Calculated properties

interstitial H near the interface of SiO2 on the polar faces of 4H-SiC, 1.2 Å into the amorphous SiO2 from interface 1, the Si face, (0001), of 4H-SiC against SiO2, bonded to 1 C at charge +2, bonded to 1 Si at charge -1 | DFT-HSE06 (remark: one site in one model; this method missed its lab check) | Et − Ev (+1/0), 4H-SiC: 1.65 eV | (+1/0) level below EC of 4H-SiC: 1.48 eV | ε(+1/0) − E_VBM, a-SiO2: 3.88 eV | trap depth below the conduction band of amorphous SiO2, +1/0 transition: 3.59 eV